Simulation summary

Lu2HfZrN2O4 in C2 by MS1 → effective mass of electrons 0.57 mₑ
CuHg₂ScSe₄ (copper mercury scandium selenide) in I4̄, #82 by TASK → effective mass of electrons 0.39 mₑ
Rb2SeCl4I2 in I4/m by r2SCAN+D4 → effective mass of electrons 0.40 mₑ
InSnCrF₆ (indium tin chromium fluoride) in P3, #143 by TM → effective mass of electrons 1.17 mₑ
TlLiZn₃O₄ (thallium lithium zinc oxide) in Cm, #8 by r2SCAN+D4 → effective mass of electrons 0.59 mₑ
Ag1 Cs1 Po1 in P4/nmm, #129 by SOGGA (remark: doubtful: the gap is so narrow that the bands may be inverted) → effective mass of electrons 0.07 mₑ
YHI2 in P63/mmc by HSE06+D3(BJ) → effective mass of electrons 0.72 mₑ
Ba1 Li2 P1 Sb1 in I4mm, #107 by MS-PBEl → effective mass of electrons 0.40 mₑ
CsRbMg₂Bi₂ intermetallic in P4mm, #99 by r²SCAN → effective mass of electrons 0.10 mₑ
YAl₂Ga₂N₅ (yttrium aluminum gallium nitride) in R3m, #160 by MGGAC → effective mass of electrons 0.28 mₑ
Ba1 Fe1 O6 Se1 in P312, #149 by r2SCAN+rVV10 (remark: doubtful) → effective mass of electrons 4.78 mₑ
BaLa2ZrO6 in R3 by HSE → effective mass of electrons 0.56 mₑ
Al3 In1 P3 Sb1 in P3m1, #156 by DFT-LDA (remark: doubtful) → effective mass of electrons 0.20 mₑ
Fr3LaF6 in I4/m by GGA-PBEsol → effective mass of electrons 0.41 mₑ
HgMg3Te3Se in R3m by GGA-PBEsol → effective mass of electrons 0.12 mₑ
Br5 I3 Mg2 V2 in Cm, #8 by rVV10 (remark: not the ground state; doubtful) → effective mass of electrons 2.32 mₑ
CsCdGaCl₆ (cesium cadmium gallium chloride) in P312, #149 by PBEsol+D3(BJ) → effective mass of electrons 0.74 mₑ
Cu2HfS3 in P21/m by r²SCAN (remark: doubtful) → effective mass of electrons 0.99 mₑ
Cd1 H1 Sb1 Sr1 in P3m1, #156 by GGA-PBEsol → effective mass of electrons 0.24 mₑ
KCuS (potassium copper sulfide) in Pnma, #62 by r2SCAN+SOC → effective mass of electrons 0.51 mₑ
S5 Se1 Sn2 Zr1 in Cm, #8 by r²SCAN → effective mass of electrons 0.87 mₑ
Al1 As1 Se1 Si1 in P3m1, #156 by optB88-vdW (remark: doubtful) → effective mass of electrons 0.45 mₑ
RbTlI2O6 in Pm by r2SCAN+rVV10 → effective mass of electrons 0.48 mₑ
Ag2Zn2In2TeSe5 in P1 by HISS → effective mass of electrons 0.13 mₑ
Cs2MoF5 in P4/mmm by HLE17 (remark: not the ground state; doubtful) → effective mass of electrons 0.89 mₑ
As2 Se4 Sr1 in P1, #1 by optB88-vdW → effective mass of electrons 0.32 mₑ
CsN3 in R-3m by r²SCAN → effective mass of electrons 0.82 mₑ
HfZrTiTeS5 in P1 by HSEsol+SOC (remark: doubtful) → effective mass of electrons 0.60 mₑ
Br1 Cs1 H2 Sn1 in Cm, #8 by SOGGA → effective mass of electrons 0.50 mₑ
Y₃Ag₄InS₈ (yttrium silver indium sulfide) in C2/m, #12 by r²SCAN → effective mass of electrons 0.32 mₑ
B2 Cd1 O4 in Cccm, #66 by SCAN+rVV10 → effective mass of electrons 0.50 mₑ
LiMgSb (lithium magnesium antimonide) in P6₃mc, #186 by TASK → effective mass of electrons 0.41 mₑ